Cu(acac)2* + H* → Cu(acac)* + Hacac* on Cu(111), Hacac: acetylacetone (enol), acac: acetylacetonate by harmonic transition-state theory on rev-vdW-DF2 (remark: this method missed its lab check on barriers; the saddle is only one stage's, and another may be higher; DFT didn't follow the whole path) -> log10 of the forward reaction rate per site in s⁻¹ at unit coverages and 200 °C 5.8, log10 of the forward reaction rate per site in s⁻¹ at unit coverages and 300 °C 7.0, log10 of the forward reaction rate per site in s⁻¹ at unit coverages and 400 °C 7.9, log10(k_rev/s⁻¹) at 300 °C, per site at unit coverages 5.8
surface step Rh(CH2CHCHCH2)* + O* → Rh* + CH2CHCHCH2O* on the Rh(211) surface by harmonic transition-state theory on RPBE//rev-vdW-DF2 (remark: the saddle is only one stage's, and another may be higher; DFT didn't follow the whole path) -> log10 of the forward reaction rate per site in s⁻¹ at unit coverages and 200 °C -9.5, log10 of the forward reaction rate per site in s⁻¹ at unit coverages and 300 °C -5.6, log10 of the forward reaction rate per site in s⁻¹ at unit coverages and 400 °C -2.9, log10(k_rev/s⁻¹) at 300 °C, per site at unit coverages 2.8